α-Al2O3, Cr substituting for Al, charge -2, spin 5/2, about C3 symmetry, nucleus: Al with 6 O at 1.78 to 2.02 Å, 3.01 Å from the atom with the most spin, mean of 3 alike | r2SCAN on HSE06 geometries | e²qQ/h of ²⁷Al -5.84 MHz | net spin within the atom's Voronoi cell 0.009 electrons
Ru(0001) surface with a 1/4 ML p(2×2) oxygen adlayer in hcp hollow sites, Si atom (bonded to O and 3 C) of intact adsorbed SiMe3(OH), coverage 0.99 per nm² | r2SCAN ΔSCF on r2SCAN+rVV10 geometries (remark: not checked against measurements; the hole is probably overscreened in this small cell) | core-level Si 2p3/2 binding-energy shift (relative to Si bonded to O and 3 C in gaseous SiMe3(OH), after adding the adsorbate-free surface's work function) -0.15 eV | final-state (screening) part of the Si 2p3/2 shift (relative to Si bonded to O and 3 C in gaseous SiMe3(OH), after adding the adsorbate-free surface's work function) -1.57 eV
amorphous 1:3:6 indium-gallium-zinc oxide, O atom (bonded to 2 Ga and 1 Zn; to 1 In, 2 Ga and 1 Zn without the defect; 1.61 Å from the defect) at interstitial H (charge +1; as a hydroxyl; nearest metals Zn at 2.4 Å, Zn at 2.4 Å, Zn at 2.5 Å, Ga at 2.6 Å and Zn at 2.6 Å) | LAK on r2SCAN geometries (remark: such values missed their lab check; a learned potential made the glass) | oxygen-17 quadrupolar coupling C_Q 4.28 MHz
Si2N2O in Cmc21, Al on Si's site next to B on Si's site, charge -1, spin 1/2, about C1 symmetry, nucleus: Al with 1 O at 1.71 Å and 3 N at 1.80 to 1.90 Å, part of the defect, 1.9 Å from the atom with the most spin | HSE06 | net spin within the atom's Voronoi cell 0.000 electrons | integrated s spin density inside the atomic PAW sphere -0.003 electrons | spin-up minus spin-down p occupation in the atom's PAW sphere -0.005 electrons | Nd↑ − Nd↓ in the atom's PAW sphere 0.002 electrons
the aqueous cleavage of the Nb-O bond of NbO(OH)2-ONbO(OH)2 (a cluster model of Nb2O5) by HCl, 3 further explicit waters, etchant at 1 mol/L, its parts already together, a path on which the metal first binds the new group | ωB97M-V/SMD//B3LYP-D4 (remark: this method missed its lab check; the change with temperature is unreliable; the metal has fewer neighbors than in many solids, so may react far more easily than its film; the metal may hold too few waters; ωB97M-V's barriers on metals are below measured ones; forms with a further bridge, which can be much lower, were left out) | largest free energy barrier at 80 °C measured from the reactants or any preceding minimum 38.6 kJ/mol | base-10 logarithm of the per-bond Eyring rate in s⁻¹ at 80 °C and a pre-associated etchant concentration of 1 mol L⁻¹ 7.2
monoclinic Ga2O3, complex of Al substituting for Ga and Ca substituting for Ga, charge 0, spin 1/2, on the Ga site with 6 O at a mean 2.00 Å and the Ga site with 6 O at a mean 2.00 Å, about C1 symmetry | r2SCAN on HSE06 geometries | total aluminum spin population -0.01 electrons | total calcium spin population 0.00 electrons | total gallium spin population -0.01 electrons | total oxygen spin population 1.02 electrons
a-InZnO (In:Zn = 1:5), In atom (bonded to 6 O; 3.05 Å from the defect) at an O vacancy (charge +2; the missing O was bonded to 4 Zn; nearest metals Zn at 1.7 Å, Zn at 2.4 Å, Zn at 2.7 Å, Zn at 2.9 Å and In at 3.1 Å) | r2SCAN (remark: such values missed their lab check, which had only other elements; a learned potential made the glass; includes a lasting rearrangement of the glass) | ¹¹⁵In nuclear quadrupole coupling constant (C_Q) 119 MHz | η (EFG) 0.71
zincblende Si0.5Ge0.5, vanadium substituting for Si, an ordered alloy, charge -1, spin 1, about Td symmetry, nucleus: Si with 4 Ge at 2.39 to 2.41 Å, 3.94 Å from the atom with the most spin, mean of 12 alike | DD-PBE0 on HSE06 geometries (remark: the isotropic part lacks core polarization) | ²⁹Si isotropic hf coupling (Axx + Ayy + Azz)/3 -11.5 MHz | b(²⁹Si) (A∥ = a + 2b) -0.26 MHz